Simulation summary

DFT-HSE06 predicts that the point defect Pt<sub>Sc</sub>[0] in Sc<sub>3</sub>PtGa<sub>5</sub> (P-62m, no. 189) (27-atom host supercell) has an electronic DOS in a window of about ±0.4 eV centered on the Fermi energy of 0.287 states/eV per atom.
DFT (LDA) gives the point defect Pb<sub>In</sub> in CaYAgIn (F-43m, no. 216) (1 out of 8) an electronic DOS in a window of about ±0.4 eV centered on the Fermi energy of 0.545 states/eV per atom.
DFT-PBEsol predicts that the point defect Ag<sub>Mo</sub> (site 2 of 2) in MoN (P6<sub>3</sub>/mmc, no. 194) (1 out of 16) has an electronic DOS in a window of about ±0.4 eV centered on the Fermi energy of 0.428 states/eV per atom.
DFT-r2SCAN predicts that the point defect Pd<sub>Ru</sub> (8-fold site) in WRu<sub>5</sub>Si<sub>4</sub> (P4/mmm, no. 123) (10% Pd doping) has an electronic DOS in a window of about ±0.4 eV centered on the Fermi energy of 0.328 states/eV per atom.